Calculated properties

According to r²SCAN+rVV10, bare Cu(100) following sulfur adsorption, 11.8 × 10¹⁴ cm⁻² S added (cell area 1.01 nm²) (remark: a rebuilt layer, which a real surface needn't reach) has a broken back-bond count per simulation cell of 50. According to r²SCAN+rVV10, initially bare Ag(100), after adsorbing 3.0 F per nm² (1.33 nm² cell) has a broken back-bond count per simulation cell of 0. According to r²SCAN+rVV10, H/GaN(10$\bar{1}$0) with 12.2 H atoms nm⁻² adsorbed on the originally clean surface (cell area 0.99 nm²) has a broken back-bond count per simulation cell of 0.